MS-PBEl predicts that the (100) surface of monoclinic Pd2SeS3 [P21, #4] (5.8 Å film) has a valence band maximum below the vacuum level of 5.35 eV.
MS-PBEl predicts that the (010) surface of monoclinic LiVTiSe4 [Cm, #8] (8.7 Å film) (remark: doubtful) has a valence band maximum below the vacuum level of 5.13 eV.
HSE gives the (100) surface of Rb2PdH4 [I4/mmm] (9.0 Å film) a valence band maximum below the vacuum level of 5.42 eV.
r²SCAN+SOC predicts that the (11-20) surface of hexagonal RaO [P63/mmc, #194] (7.8 Å film) has a valence band maximum below the vacuum level of 2.13 eV.